Simulation summary

| crystal | symmetry | method | remark | formation energy from the elements [eV per atom] |
|---|---|---|---|---|
| NbTi2CN2 | Amm2 | DFT-HSE06 | doubtful: it includes the strain energy of another functional's geometry | -0.95 |